Computed values

| Compound | Case | Functional | Remark | Result |
|---|---|---|---|---|
| amorphous Ga-Zn oxide (Ga:Zn = 1:5) | O atom (bonded to 4 Zn; 3.16 Å from the defect) at an O vacancy (charge +2; the missing O was bonded to 1 Ga and 2 Zn; nearest metals Zn at 2.3 Å, Zn at 2.6 Å, Zn at 2.7 Å, Zn at 2.7 Å and Ga at 3.1 Å) | HSE06 on r²SCAN geometries | such values missed their lab check; a learned potential made the glass; includes a lasting rearrangement of the glass | quadrupole coupling C_Q of ¹⁷O -2.69 MHz |
| amorphous oxide with a metal composition of In:Ga:Zn = 2:1:2 | O atom (bonded to 2 In and 2 Zn; 3.00 Å from the defect) at an O vacancy (charge 0; the missing O was bonded to 3 In and 1 Ga; nearest metals Ga at 1.6 Å, In at 1.9 Å, In at 2.4 Å, In at 2.4 Å and Ga at 3.5 Å) | r2SCAN | such values missed their lab check; a learned potential made the glass | quadrupole coupling C_Q of ¹⁷O -1.85 MHz; field-gradient asymmetry η 0.58 |
| amorphous In-Ga-Zn oxide (In:Ga:Zn = 3:1:1) | O atom (bonded to 1 In and 3 Zn; 2.91 Å from the defect) at an O vacancy holding one H (charge -1; as H on metal; the missing O was bonded to 3 In; nearest metals In at 1.8 Å, In at 2.0 Å, In at 2.5 Å, Zn at 2.6 Å and In at 3.6 Å) | LAK on r²SCAN geometries | such values missed their lab check; a learned potential made the glass; metals trap two of the electrons, and in HSE06 such forms are almost never as stable as charge +1 | quadrupole coupling C_Q of ¹⁷O 3.48 MHz |
| amorphous oxide with a metal composition of In:Ga:Zn = 2:2:1 | O atom (bonded to 1 In, 1 Ga and 1 Zn; to 2 Ga and 1 Zn without the defect; 2.74 Å from the defect) at interstitial H (charge -1; as H on metal; nearest metals Ga at 1.6 Å, Ga at 2.4 Å, Zn at 2.5 Å, Zn at 3.0 Å and In at 3.5 Å) | HSE06 on r²SCAN geometries | such values missed their lab check; a learned potential made the glass; usually not the lowest form at this charge; includes a lasting rearrangement of the glass | quadrupole coupling C_Q of ¹⁷O -5.15 MHz |
| amorphous oxide with a metal composition of In:Ga:Zn = 1:1:4 | O atom (bonded to 2 In and 2 Zn at 2.01 to 2.17 Å), defect-free, quenched sample 3 | r²SCAN with semicore states | such values missed their lab check; a learned potential made the glass | quadrupole coupling C_Q of ¹⁷O -3.48 MHz |
| amorphous oxide with a metal composition of In:Ga:Zn = 3:1:2 | O atom (bonded to 3 In and 1 Zn; 3.83 Å from the defect) at interstitial H (charge +1; as a hydroxyl; nearest metals In at 2.6 Å, In at 2.6 Å, In at 2.7 Å, In at 3.1 Å and In at 3.3 Å) | LAK on r²SCAN geometries | such values missed their lab check; a learned potential made the glass; the sign means little, as η is near 1 | quadrupole coupling C_Q of ¹⁷O -1.29 MHz |
| amorphous oxide with a metal composition of In:Ga:Zn = 1:4:1 | O atom (bonded to 2 Ga and 2 Zn; 2.60 Å from the defect) at an O vacancy (charge 0; the missing O was bonded to 3 Ga; nearest metals Ga at 1.5 Å, Ga at 1.7 Å, Ga at 2.3 Å, Ga at 3.1 Å and Zn at 3.1 Å) | HSE06 on r²SCAN geometries | such values missed their lab check; a learned potential made the glass | quadrupole coupling C_Q of ¹⁷O 3.22 MHz |
| a-InGaZnO₄ cooled at a rate of 3 × 10¹² K/s | O atom (bonded to 2 In, 1 Ga and 1 Zn; 3.19 Å from the defect) at interstitial H (charge -1; as a hydroxyl; nearest metals In at 2.3 Å, Ga at 2.5 Å, In at 2.5 Å, Ga at 2.8 Å and Zn at 3.0 Å) | LAK on r²SCAN geometries | such values missed their lab check; a learned potential made the glass; metals trap two of the electrons, and in HSE06 such forms are almost never as stable as charge +1 | quadrupole coupling C_Q of ¹⁷O -1.95 MHz |
| amorphous oxide with a metal composition of In:Ga:Zn = 2:1:3 | O atom (bonded to 2 In, 1 Ga and 1 Zn; to 2 In and 1 Ga without the defect; 3.66 Å from the defect) at an O vacancy holding one H (charge -1; as H on metal; the missing O was bonded to 2 In and 2 Zn; nearest metals Zn at 1.9 Å, In at 1.9 Å, Zn at 2.3 Å, In at 2.6 Å and Zn at 3.7 Å) | r2SCAN | such values missed their lab check; a learned potential made the glass; it may ionize in a larger cell; metals trap two of the electrons, and in HSE06 such forms are almost never as stable as charge +1 | quadrupole coupling C_Q of ¹⁷O -2.76 MHz; field-gradient asymmetry η 0.23 |
| amorphous In-Ga-Zn oxide (In:Ga:Zn = 1:3:2) | O atom (bonded to 1 In, 1 Ga and 1 Zn; 2.94 Å from the defect) at interstitial H (charge -1; as H on metal; nearest metals Ga at 1.6 Å, Ga at 2.4 Å, Zn at 2.4 Å, Ga at 2.8 Å and Zn at 2.9 Å) | LAK on r²SCAN geometries | such values missed their lab check; a learned potential made the glass; usually not the lowest form at this charge; includes a lasting rearrangement of the glass | quadrupole coupling C_Q of ¹⁷O 5.01 MHz |
| amorphous In-Ga oxide (In:Ga = 1:2) | O atom (bonded to 3 In and 1 Ga at 2.11 to 2.31 Å), defect-free, quenched sample 2 | HSE06 on r²SCAN geometries | such values missed their lab check; a learned potential made the glass | quadrupole coupling C_Q of ¹⁷O -2.37 MHz |
| amorphous In-Zn oxide (In:Zn = 1:3) | O atom (bonded to 1 In and 3 Zn; 2.81 Å from the defect) at an O vacancy (charge +2; the missing O was bonded to 4 Zn; nearest metals Zn at 2.4 Å, Zn at 2.5 Å, Zn at 2.5 Å, Zn at 2.6 Å and Zn at 2.8 Å) | LAK on r²SCAN geometries | such values missed their lab check; a learned potential made the glass; the sign means little, as η is near 1 | quadrupole coupling C_Q of ¹⁷O 1.55 MHz |